{"compound": "cubic tantalum carbide", "space_group": "Fm3̄m, #225", "system": "iron diffusion via vacancies, replacing tantalum, with a tantalum-site vacancy as its partner", "method": "RPBE on r2SCAN geometries", "local magnetic moment on Fe in the most stable configuration [μ_B]": 2.68}